Simulation summary

Within HSE06 hybrid DFT, Ba2AgCuSb2 (space group P-6m2) is found to have a c$_{13}$ of 21.57 GPa, a c$_{33}$ of 60.23 GPa, a c$_{44}$ of 26.85 GPa, an isotropic Poisson ratio (VRH) of 0.221, a v$_{L}$ (polycrystal) of 3.655 km/s and a polycrystalline shear wave velocity of 2.188 km/s.